DFT results

r²SCAN gives Hf2N2O (I4/mmm) an E_coh with spin-orbit coupling of 7.31 eV atom⁻¹.
r²SCAN predicts that GeO5Sc2(001) surface (C2/c) (half a layer of O termination above GeO, Sc, half a layer of O and O) has a surface relaxation Δz of the outer O atoms (relative to the slab center, outward positive) of -0.74 Å.
r2SCAN+rVV10 with HSE06 band edges gives Ge on Sb's site in Ba2GeSb4S10 (P42/mbc) (site 8h at 0.13 0.41 0) an unpaired-electron count n_unp at a net charge of +1 of 0.00, an unpaired-electron count n_unp at a net charge of 0 of 1 and an unpaired-electron count n_unp at a net charge of -1 of 0.00.
r²SCAN gives the (010) surface of Cu2InSeS2 (Cc) (ending in CuS over InSe) a scalar surface stress ½ Tr f (positive if tensile) of 0.5 N/m.